DFT results

## Co-Pd compound CoPd (space group P6̄m2)
LAK results
remark: doubtful: it includes the strain energy of another functional's geometry
formation energy from the elements: 0.11 eV atom⁻¹

## RbCu4Te3 (space group P4/mmm), +4.5% biaxial strain in the (001) plane
PET-MAD-S 1.6 (machine-learned potential) results
energy relative to the unstrained structure: 11.42 meV/atom
average in-plane stress (tensile positive): 1.532 GPa

## manganese tin oxide (MnSnO₄) (space group Cmmm)
RPBE results
computed bandgap: 0.28 eV

## magnesium zinc oxide (MgZn₂O₃) (space group P3m1)
PBEsol results
lattice parameter a: 3.254 angstrom
cell length c: 15.52 angstrom
calculated density: 4.737 g/cm3
average nearest-neighbor distance: 1.973 angstrom